W2Ru3Ir3 (Amm2)
functional: PET-OMAD-S (machine-learned potential)
lowest optical phonon at the zone centre (negative if imaginary): 104.7 cm⁻¹

Sc2Ni2Si (Immm), -1.5% biaxial strain in the (001) plane
functional: SevenNet-l3i5 (machine-learned potential)
lowest optical phonon at the zone centre (negative if imaginary): 127.3 cm⁻¹

Lu4Al3N7 (R3m)
functional: PET-OMat-S (machine-learned potential)
lowest optical phonon at the zone centre (negative if imaginary): 51.92 cm⁻¹

TiNb2Ga (P4/mmm)
functional: GGA-PBEsol
lowest optical phonon at the zone centre (negative if imaginary): 152.8 cm⁻¹

BaLu2Se3 (P-3m1)
functional: r²SCAN
lowest optical phonon at the zone centre (negative if imaginary): 68.36 cm⁻¹

Ir2AgAuSn8 (I4/mmm), under +6.75% shear between [001] and [100]
functional: GGA-PBEsol
lowest optical phonon at the zone centre (negative if imaginary): 54.22 cm⁻¹

Cs2KRhCl6 (Fm-3m)
functional: PET-OMat-S (machine-learned potential)
lowest optical phonon at the zone centre (negative if imaginary): 12.66 cm⁻¹

B2Ga2Al3Sb7 (R3m)
functional: r²SCAN
lowest optical phonon at the zone centre (negative if imaginary): 30.57 cm⁻¹

Be2Pb2P3Sb (C2)
functional: r²SCAN
lowest optical phonon at the zone centre (negative if imaginary): 63.07 cm⁻¹

Cs2PtF2Br2 (Pmm2)
functional: SevenNet-0 (machine-learned potential)
lowest optical phonon at the zone centre (negative if imaginary): 32.41 cm⁻¹

ZnCdSn2P2As2 (C2), +3% uniaxial deformation along [001], cell otherwise fixed
functional: GGA-PBEsol
lowest optical phonon at the zone centre (negative if imaginary): 59.26 cm⁻¹

ZrTi5W2Zn4 (I4/mmm)
functional: r²SCAN
lowest optical phonon at the zone centre (negative if imaginary): 84.50 cm⁻¹